Calculated properties

| Formula | Case | Theory | Remark | Result |
|---|---|---|---|---|
| bare Ru(0001) surface | reaction HfI4 → HfI3* + I* at a full inhibitor layer of pyridine (bound by pyridine → pyridine*; 2.5 per nm²), less one molecule per cell,, 1.57 nm² cell, gas at 10 Pa | transition-state theory on rev-vdW-DF2//r2SCAN+rVV10 | not checked against measurements; other bonds change too; the inhibitors move aside, over an unknown barrier; the product can fall back, so it assumes a further step that takes 1 s; with estimated vibrations | log10 of the net rate per site in s⁻¹ at 150 °C, ignoring competing reactions -1.1; log10 of the net rate per site in s⁻¹ at 250 °C, ignoring competing reactions -0.8; log10 of the net rate per site in s⁻¹ at 350 °C, ignoring competing reactions -0.5 |
| amorphous HfO2 film surface with an areal OH density of 6.7/nm² | reaction [C6H13S]* + HfCl4 → Cl* + [C6H13S]HfCl3 at a full inhibitor layer of hexanethiol (bound by HexSH + OH* → C6H13S* + H2O; 4.2 per nm²), less one molecule per cell,, 1.19 nm² cell, gas at 10 Pa | transition-state theory on r2SCAN+rVV10 | not checked against measurements; a lower path may exist; from a constrained structure, not a true saddle; in the adsorbed product the ligand only bridges to the surface; one patch of a glass that a learned potential made; the products lie above the transition state; the separated products may be too high; the top may be a constrained point on the way into the layer; with estimated vibrations | log10 of the net rate per site in s⁻¹ at 150 °C, ignoring competing reactions -5.1; log10 of the net rate per site in s⁻¹ at 250 °C, ignoring competing reactions -0.7; log10 of the net rate per site in s⁻¹ at 350 °C, ignoring competing reactions 1.7 |
| methylated amorphous SiO2 with 2.8 Si-CH3/nm² and 1.4 OH/nm² (model of SiOCH) | reaction PhPO3H2 → C6H6O3P* + H* (by O-H scission, opening one of the surface's Si-O bonds; PhPO3H2 = phenylphosphonic acid), 1.45 nm² cell, gas at 10 Pa | transition-state theory on ωB97M-V//r2SCAN+rVV10 | r2SCAN+rVV10 missed its lab check on sticking probabilities; a lower path may exist; one patch of a glass that a learned potential made; the product can fall back, so it assumes a further step that takes 1 s; the slab may have a lower form; with estimated vibrations | log10 of the net rate per site in s⁻¹ at 150 °C, ignoring competing reactions -9.8; log10 of the net rate per site in s⁻¹ at 250 °C, ignoring competing reactions -9.7; log10 of the net rate per site in s⁻¹ at 350 °C, ignoring competing reactions -10.6; log10 of the net rate per site in s⁻¹ at 450 °C, ignoring competing reactions -11.3 |
| a-Si3N4 with 4.3 NH2/nm² and 4.3 NH/nm² | reaction N-H* + Ru(EtCp)2 → N-Ru(EtCp)* + EtCpH (Ru(EtCp)2 = bis(ethylcyclopentadienyl)ruthenium) at a full inhibitor layer of methanesulfonic acid (bound by MeSO3H + NH2* → CH3SO3* + NH3; 3.4 per nm²), 1.16 nm² cell, gas at 10 Pa | transition-state theory on rev-vdW-DF2//r2SCAN+rVV10 | not checked against measurements; a higher saddle may lie on the way; its edge-sharing tetrahedra may be unusually reactive; one patch of a glass that a learned potential made; the slab has a lower form; with estimated vibrations | log10 of the net rate per site in s⁻¹ at 150 °C, ignoring competing reactions -46.0; log10 of the net rate per site in s⁻¹ at 250 °C, ignoring competing reactions -37.5; log10 of the net rate per site in s⁻¹ at 350 °C, ignoring competing reactions -31.7 |
| amorphous Al2O3 film surface with an areal OH density of 7.2/nm² | reaction C8H17S* + H* → OctSH at a full inhibitor layer of 1-octanethiol (bound by OctSH + OH* → C8H17S* + H2O; 4.5 per nm²), 1.11 nm² cell | transition-state theory on HSE06-D3(BJ)//r2SCAN+rVV10 | r2SCAN+rVV10 missed its lab check on layers' densities and losses; one patch of a glass that a learned potential made; the loss may only thin the layer; the saddle may be that of another motion; the slab has a lower form | log10 of the net rate per site in s⁻¹ at 150 °C, ignoring competing reactions -0.7; log10 of the net rate per site in s⁻¹ at 250 °C, ignoring competing reactions 2.1; log10 of the net rate per site in s⁻¹ at 350 °C, ignoring competing reactions 3.9; log10 of the net rate per site in s⁻¹ at 450 °C, ignoring competing reactions 5.3 |
| bare Mo(110) surface | reaction MoCl5 → MoCl4* + Cl* at a full inhibitor layer of N,N-dimethylaniline (bound by PhNMe2 → C8H10N* + ½ H2; 2.0 per nm²), 1.54 nm² cell, gas at 10 Pa | transition-state theory on rev-vdW-DF2//r2SCAN+rVV10 | not checked against measurements; the product can fall back, so it assumes a further step that takes 1 s; with estimated vibrations | log10 of the net rate per site in s⁻¹ at 250 °C, ignoring competing reactions -0.5; log10 of the net rate per site in s⁻¹ at 400 °C, ignoring competing reactions -0.4; log10 of the net rate per site in s⁻¹ at 550 °C, ignoring competing reactions -0.8 |
| bare W(110) surface | reaction HfCp2Cl2 → Hf(C5H5)2Cl* + Cl* (HfCp2Cl2 = dichlorobis(cyclopentadienyl)hafnium) at a full inhibitor layer of acetic acid (bound by AcOH → C2H3O2* + ½ H2; 7.4 per nm²), less one molecule per cell,, 1.48 nm² cell, gas at 10 Pa | transition-state theory on optB88-vdW//r2SCAN+rVV10 | not checked against measurements; a product has no bond to the surface, and might desorb; from a constrained structure, not a true saddle; the inhibitors move aside, over an unknown barrier; the product can fall back, so it assumes a further step that takes 1 s; with estimated vibrations | log10 of the net rate per site in s⁻¹ at 150 °C, ignoring competing reactions -19.2; log10 of the net rate per site in s⁻¹ at 250 °C, ignoring competing reactions -18.3; log10 of the net rate per site in s⁻¹ at 350 °C, ignoring competing reactions -17.8 |